Calculated properties

We ran r2SCAN+rVV10 on a C atom (bonded to 2 H, and to 2 Si of the surface) of intact adsorbed CH2 on Si(100)-(2×1), with one H on each dimer atom (coverage 0.85 per nm²) (remark: at best metastable, as a reacted form is lower; a bond of the surface opens) and found that its C–H bond length is 1.09 angstrom, its carbon–silicon bond distance to the surface is 1.93 angstrom and its Δz above the uppermost heavy atom of the adsorbate-free surface is 0.6 angstrom.

We ran PBEsol on r2SCAN+rVV10 geometries on a rutile-based superlattice of TiO2 and GeO2 layered parallel to the (001) plane (period of 3 + 3 cation planes, relaxed to zero stress, Amm2 symmetry, axes referred to ideal rutile with a ≤ b) (remark: this method missed its lab check) and found that its clamped-ion permittivity ε∞,a is 5.76, its optical dielectric constant along the b axis is 5.76 and its high-frequency dielectric constant along c is 6.42.

When hexafluoroacetylacetone (enol) adsorbed on Si0.5Ge0.5(100), with OH on each dimer's Si and H on its Ge, on alternate sides of the row (molecular adsorbate, areal density 0.82 nm⁻²) is calculated with rev-vdW-DF2//r2SCAN+rVV10 (remark: not checked against measurements; one random arrangement of the alloy; at best metastable, as a reacted form is lower in r2SCAN+rVV10), the adsorption energy (negative if bound) is -0.56 eV.

We ran rev-vdW-DF2 on the F_Pt defect 4.0 Å beneath the Si-terminated (011) surface of PtSi (b < a < c setting, F relaxes off-site) and found that its height of F relative to the top atomic plane of the clean surface is -3.94 angstrom, its F off-centering distance is 1.07 angstrom, its F–Si NN distance is 1.83 angstrom, its AIM atomic charge q_F is -0.95 e and its greatest distance moved by a host atom is 0.25 angstrom.